DFT results

Formula & Symmetry & Theory & Result & expt. \\
\hline
Hf2CuB2 & Cmmm & r2SCAN & 400–700 nm absorption cross section per volume of a sphere in water in the small-particle limit 16 μm²/μm³; 700–1350 nm absorption cross section per volume of a sphere in water in the small-particle limit 8.6 μm²/μm³ & - \\
TiPd2In2 & Pmmn & r2SCAN & B0 117 GPa & - \\
TiRh8 & I4/mmm & r2SCAN & dNN(Rh–Rh) 2.66 Å; shortest Ti–Rh distance 2.68 Å & - \\
Na3InSb2 & P2_1/c & r2SCAN+rVV10 & ⟨q_Bader⟩(Na) 0.82 e; ⟨q_Bader⟩(In) 0.35 e; ⟨q_Bader⟩(Sb) -1.40 e & - \\
ScPd2Cu & Fm-3m & r2SCAN & N(EF) 0.59 per eV per atom & - \\
Mg2Ni12P7 & P-3 & r2SCAN & average volume of magnesium atoms by Bader partitioning 5.5 Å³; average volume of nickel atoms by Bader partitioning 10.9 Å³; average volume of phosphorus atoms by Bader partitioning 15.3 Å³ & - \\
Pd8Te2S & C2/m & r2SCAN & shortest Pd–S distance 2.50 Å; shortest Pd–Te distance 2.60 Å & - \\
V2Rh6Ir & C2/m & r2SCAN & calculated energy gap 0.00 eV & - \\
Zr3IrPdAuZn3 & P-6 & r2SCAN & atomic volume 17.5 Å^3/atom & - \\
Ca3ThPu2N6 & C2/m & r2SCAN & shortest Pu–N distance 2.37 Å; shortest Th–N distance 2.45 Å; shortest Ca–N distance 2.52 Å & - \\
Ca2Ir2GaSn3 & Cm & r2SCAN & bare conduction-electron plasma energy Ep 4.30 eV; lowest principal unscreened plasma frequency 3.49 eV; lowest plasmon energy ħω_pl 15.08 eV; opaque-surface solar absorptance α_sol 46 %; luminous transmittance of a 10 nm thick film 33 %; energy width ΔE of the hyperbolic window 0.00 eV & - \\
KIO3 & R3 & HSE06 & calculated energy gap 4.13 eV & KIO3 (P1): optical gap = 4.02 eV (single crystal, 298 K, optical absorption edge) \\
Cu3Co4ZrO12 & Im-3 & r2SCAN+U & saturation magnetization 0.066 T; P(EF) 100 % & - \\
C16H28Cl2Pt & P-1 & r2SCAN+rVV10 & DOS-weighted average of E − E_VBM over occupied Cl 3p states -1.98 eV & - \\
TiPt6Ga & P4/mmm & r2SCAN & dNN(Pt–Pt) 2.74 Å; shortest Ti–Pt distance 2.74 Å; shortest Pt–Ga distance 2.77 Å & - \\
Sr10Co2Fe3Mo5O30 & P-1 & r2SCAN+U & shortest Mo–O distance 1.89 Å; shortest Fe–O distance 2.04 Å; shortest Co–O distance 2.07 Å; shortest Sr–O distance 2.55 Å & - \\